Calculated properties

[LDA] CuTa2Sb3 (space group P-4m2), on the lattice of CuZr2Sb3: electronic density of states near the Fermi level (within about 0.2 eV) = 0.575 states/eV per atom
[HSE06] MoWN2 (space group P-6m2): electronic density of states near the Fermi level (within about 0.2 eV) = 0.552 states/eV per atom, average band velocity magnitude at E_F = 5.038 10⁵ m/s
[r²SCAN] ScAu5 (space group P-62m) (remark: doubtful: the average over energy may be far from the value at the Fermi level itself, and can even change the other way): electronic density of states near the Fermi level (within about 0.2 eV) = 0.489 states/eV per atom
[HSE06] BaRh2GeAs (space group I4mm), +1.5% biaxial strain in the (001) plane: electronic density of states near the Fermi level (within about 0.2 eV) = 0.359 states/eV per atom, energy difference ΔE with respect to the unstrained lattice = 4.167 meV atom⁻¹, average in-plane stress (tensile positive) = 2.143 GPa
[r2SCAN+rVV10] HfTaNi4Si4 (space group Cmmm), at 5 GPa: electronic density of states near the Fermi level (within about 0.2 eV) = 0.514 states/eV per atom
[WC] MoZr2C3 (space group P3m1): electronic density of states near the Fermi level (within about 0.2 eV) = 0.628 states/eV per atom
[HSE06] BaRhGa (space group P4/nmm), on the lattice of SrRhGa: electronic density of states near the Fermi level (within about 0.2 eV) = 0.199 states/eV per atom
[MS1] BaSb2O6 (space group P4/mmm), +2% biaxial strain in the (001) plane, other dimensions held: electronic density of states near the Fermi level (within about 0.2 eV) = 0.270 states/eV per atom, energy difference ΔE with respect to the unstrained lattice = 11.24 meV atom⁻¹, average in-plane stress (tensile positive) = 6.286 GPa
[r²SCAN] RhAl7 (space group P4/mmm): electronic density of states near the Fermi level (within about 0.2 eV) = 0.322 states/eV per atom
[HISS] NiAs-type NbS, -1.5% biaxial strain in the (10-10) plane: electronic density of states near the Fermi level (within about 0.2 eV) = 0.469 states/eV per atom, average band velocity magnitude at E_F = 7.594 10⁵ m/s, energy difference ΔE with respect to the unstrained lattice = 8.166 meV atom⁻¹, average in-plane stress (tensile positive) = -5.865 GPa
[r²SCAN] LuIr (space group P6_3/mmc), +1.2% uniaxial strain along [0001]: electronic density of states near the Fermi level (within about 0.2 eV) = 0.903 states/eV per atom, average band velocity magnitude at E_F = 3.445 10⁵ m/s, energy difference ΔE with respect to the unstrained lattice = 0.585 meV atom⁻¹, applied uniaxial stress (σ > 0 for tension) = 0.790 GPa
[LDA] Pt2CuGa (space group P4/mmm): electronic density of states near the Fermi level (within about 0.2 eV) = 0.190 states/eV per atom, average band velocity magnitude at E_F = 5.251 10⁵ m/s
[r²SCAN] NbFePtPd (space group I-4m2): electronic density of states near the Fermi level (within about 0.2 eV) = 0.751 states/eV per atom, average band velocity magnitude at E_F = 2.752 10⁵ m/s, spin polarization near the Fermi level = -55.67 %, maximum atom-resolved spin moment = 2.729 Bohr magnetons
[GW (G0W0 from PBEsol)] CuLi (space group Pm-3m): electronic density of states near the Fermi level (within about 0.2 eV) = 0.312 states/eV per atom
[r²SCAN] CaScPt2Zn (space group I-4m2): electronic density of states near the Fermi level (within about 0.2 eV) = 0.470 states/eV per atom, direction-averaged Drude plasma frequency = 4.083 eV, ab-plane unscreened plasma frequency = 3.772 eV, ħω_p,c = 4.643 eV, ⟨ρλ⟩ (orientational average) = 17.91 10⁻¹⁶ Ω m², bulk resistivity × MFP, basal plane = 20.55 10⁻¹⁶ Ω m²
[r²SCAN] CoNiCu (space group Imm2): electronic density of states near the Fermi level (within about 0.2 eV) = 0.928 states/eV per atom, average band velocity magnitude at E_F = 3.009 10⁵ m/s, spin polarization near the Fermi level = -70.17 %, maximum atom-resolved spin moment = 1.986 Bohr magnetons
[rMS-RPBEl] A15 V3Si (space group Pm-3n), +1.6% uniaxial strain along [111], other dimensions held: electronic density of states near the Fermi level (within about 0.2 eV) = 1.402 states/eV per atom, energy difference ΔE with respect to the unstrained lattice = 0.148 meV atom⁻¹, applied uniaxial stress (σ > 0 for tension) = 2.526 GPa
[PBEsol] TaMn3Ge2C2 (space group P3m1): electronic density of states near the Fermi level (within about 0.2 eV) = 0.603 states/eV per atom, spin polarization near the Fermi level = -21.56 %, polycrystalline shear modulus in the Voigt-Reuss-Hill approximation = 92.31 GPa, Young's modulus E in the Hill approximation = 240.4 GPa, elastic constant C11 = 301.6 GPa, elastic constant C12 = 135.1 GPa
[optB86b-vdW] Au2Ni4In2BC (space group I4/mmm): electronic density of states near the Fermi level (within about 0.2 eV) = 0.416 states/eV per atom
[TPSS] Ti3ZnAl3Si2 (space group P-62m), on the lattice of Sc3ZnAl3Si2: electronic density of states near the Fermi level (within about 0.2 eV) = 0.700 states/eV per atom, spin polarization near the Fermi level = 12.13 %, maximum atom-resolved spin moment = 0.217 Bohr magnetons
[LDA] Sr2IrCu (space group R3m): electronic density of states near the Fermi level (within about 0.2 eV) = 0.549 states/eV per atom, average band velocity magnitude at E_F = 2.364 10⁵ m/s
[LDA] CaCo2SiGa (space group I4mm): electronic density of states near the Fermi level (within about 0.2 eV) = 0.545 states/eV per atom
[HSEsol] MnRh2Ga (space group Fm-3m), -1.5% uniaxial strain along [001]: electronic density of states near the Fermi level (within about 0.2 eV) = 0.279 states/eV per atom, spin polarization near the Fermi level = 13.77 %, maximum atom-resolved spin moment = 4.149 Bohr magnetons, energy difference ΔE with respect to the unstrained lattice = 1.966 meV atom⁻¹, applied uniaxial stress (σ > 0 for tension) = -3.189 GPa
[LDA] GaBAsSb (space group Pmm2), at 3 GPa: electronic density of states near the Fermi level (within about 0.2 eV) = 0.048 states/eV per atom